First-principles data

According to r2SCAN, trigonal Tb2O3(0001) surface in P-3m1 (5.8 Å thin film) (remark: doubtful: the cells may be in different spin or electronic states, so their differences needn't come from the stated change) has a vacuum work function of 3.6 eV. As measured, Tb2O3 (Ia-3) has a work function of 2.1 eV (apparent, from Richardson plot, thermionic emission). At the r2SCAN level, a (11-20) film of VTi2WC4 (about 8 Å thick, with tantalum in place of the outermost titanium) shows a vacuum work function of 4.3 eV. At the HSE06 level, the (100) surface of CaRhIrSn2 in P4/nmm (8.8 Å film) shows a vacuum work function of 4.1 eV. At the r2SCAN+SOC level, tetragonal PdTa(110) surface in P4/mmm (5.9 Å thin film) shows a vacuum work function of 4.3 eV. According to PBEsol, tetragonal Au2LaCa2(100) surface in P4/mbm (11.8 Å thin film) has a vacuum work function of 3.0 eV. At the vdW-DF level, cubic Pd6BBi2(111) surface in Fm-3m (14.5 Å thin film) shows a vacuum work function of 4.4 eV. At the HISS level, monoclinic MnAsSe(001) surface in P2_1/c (5.3 Å thin film) (remark: doubtful: this k-mesh is coarse for a metal) shows a vacuum work function of 4.9 eV. At the r2SCAN level, the (110) surface of ZrRh5In4 in P4/mmm (4.6 Å film) shows a vacuum work function of 4.4 eV.